DFT results

Crystal  Symmetry  System  Functional  Hole effective mass (harmonic mean over directions) [m₀]
Au2RbPSe4  I222  (001) biaxial strain, ε = +0.75%  rev-vdW-DF2  0.744